Computed values

- YNi5 in P6/mmm, (0001) plane strained biaxially by +1%: WC net spin moment 0.2 μ_B/atom
- SbO in Pm-3m: PBE ρ_calc 6.661 g/cc, mean distance to the closest neighbouring atom 2.344 angstrom, lattice parameter a 4.688 angstrom, mean bond length between the Sb site and its 4 nearest neighbours 2.344 angstrom
- Ag12Sn3Sb in Pmm2, +0.8% [001] uniaxial strain: r²SCAN lattice parameter a 4.799 angstrom, b lattice parameter 6.034 angstrom, lattice parameter c 10.51 angstrom, ρ_calc 9.669 g/cc, mean distance to the closest neighbouring atom 2.953 angstrom, smallest first-neighbour distance of tin 2.956 angstrom
- LaCrZn4 in P-62m: PBE mean atomic volume 19 Å3/atom
- Sb2SeTe2, free-standing 2D crystal, in-plane strain: -0.5%, biaxial: PET-OMat-S (machine-learned potential) (remark: without LO-TO splitting) highest Γ-point phonon frequency 177 1/cm
- Zn2Sn2P3As in C2: PBEsol+U calculated direct band gap 0.743 eV
- Mg14AlGa in Amm2, shear strain of +4.5% between the [100] and [001] directions: r²SCAN calculated E_gap 0.0 eV
- Hf2TiNbN4 in Pmmm, (100) plane strained biaxially by -2%: RPBE N(E) within ~0.2 eV of EF 0.368 states/eV per atom
- CdAlS2Cl in P2/m: LDA ρ_calc 3.679 g/cc, mean distance to the closest neighbouring atom 2.417 angstrom, lattice parameter a 4.187 angstrom, b lattice parameter 3.423 angstrom, lattice parameter c 7.662 angstrom, conventional unit-cell parameter β 100.8 °
- In5P3As2 in R3m: GFN1-xTB (tight binding) bulk modulus 61 GPa
- aluminum antimonide in Cmcm, uniaxial [010] strain of +3%, laterally clamped: PBEsol lowest optical phonon frequency at Γ (imaginary shown as negative) 63.94 1/cm
- GeBiSb3Te7 in P3m1: r²SCAN+rVV10 directional harmonic mean hole mass ⟨1/mh*⟩⁻¹ 0.058 m_e
- Sr2SnTiO6 in P4/mmm: rigid-ion Morse (force field) mean atomic volume 13 Å3/atom
- chalcopyrite BeSnAs2 in I-42d, +0.5% uniaxial strain along [110]: PBEsol energy relative to the unstrained structure 0.194 meV atom⁻¹, axial stress under uniaxial loading (tensile positive) 0.566 GPa
- SnVGe2 in P-4m2, lattice parameters set to SnSiGe2 values: PBEsol N(E) within ~0.2 eV of EF 0.727 states/eV per atom, Fermi velocity averaged over the Fermi surface 2.438 10⁵ m/s, electron spin polarization in an energy window around EF 71.12 %, highest spin moment of any atom 0.888 μB
- Pt2SSe3 in Cm, (100) plane strained biaxially by +0.8%: optB88-vdW N(E) within ~0.2 eV of EF 0.198 states/eV per atom